DFT results

compound  case  method  remark  electric quadrupole coupling constant C_Q of the O-17 nucleus [MHz]
a-InGaZnO (In:Ga:Zn = 1:4:1)  O atom (bonded to 3 Ga at 1.85 to 1.99 Å), defect-free, quenched sample 5  HSE06 on r²SCAN geometries  such values missed their lab check; a learned potential made the glass  4.93
amorphous indium gallium oxide with an atomic In:Ga ratio of 1:5  O atom (bonded to 2 In and 1 Ga at 1.80 to 2.14 Å), defect-free, quenched sample 5  HSE06 on r²SCAN geometries  such values missed their lab check; a learned potential made the glass  5.49